Simulation summary

formula, functional, remark, gate insulator density ρ_ins [g cm⁻³], electronic dielectric constant of the gate insulator
4H-SiC covered by amorphous Si0.8Al0.2O0.76N0.76, r²SCAN, a learned potential made the glass, 2.58, 2.96
4H-SiC covered by amorphous Al0.6La0.4O1.5, r²SCAN, a learned potential made the glass, 4.47, 3.27
4H-SiC covered by amorphous Si0.8Al0.2O1.9, r²SCAN, a learned potential made the glass, 2.26, 2.17
4H-SiC covered by amorphous La0.6Si0.4O1.46N0.16, r²SCAN, a learned potential made the glass, 4.96, 3.58
GaN covered by amorphous BaO, r²SCAN, a learned potential made the glass, 5.06, 3.62
4H-SiC covered by amorphous TiZrO4, r²SCAN, a learned potential made the glass, 4.29, 4.57
GaN covered by amorphous Hf0.9Al0.1O1.95, r²SCAN, a learned potential made the glass, 8.42, 4.00
4H-SiC covered by amorphous LaPO4, r²SCAN, a learned potential made the glass, 4.29, 3.01
amorphous Al2Mg2O5 on GaN, r²SCAN, a learned potential made the glass, 2.83, 2.68
4H-SiC covered by amorphous Si0.8Sc0.2O1.16N0.5, r²SCAN, a learned potential made the glass, 2.60, 2.92
amorphous Hf2Ta2O9 on GaN, r²SCAN, a learned potential made the glass, 7.56, 3.90
GaN covered by amorphous Si0.9B0.1O1.95, r²SCAN, a learned potential made the glass, 2.23, 2.15
GaN covered by amorphous Al0.8P0.2O1.7, r²SCAN, a learned potential made the glass, 2.44, 2.30
4H-SiC covered by amorphous La0.6Al0.4O1.5, r²SCAN, a learned potential made the glass, 5.11, 3.59
GaN covered by amorphous Al0.5Ba0.5O0.76N0.33, r²SCAN, a learned potential made the glass, 4.35, 3.62
4H-SiC covered by amorphous Ti0.5Y0.5O1.07N0.46, r²SCAN, a learned potential made the glass, 4.41, 5.06
4H-SiC covered by amorphous Zr0.6Al0.4O1.8, r²SCAN, a learned potential made the glass, 4.51, 3.83
GaN covered by amorphous Hf0.8La0.2O1.38N0.35, r²SCAN, a learned potential made the glass, 8.51, 4.62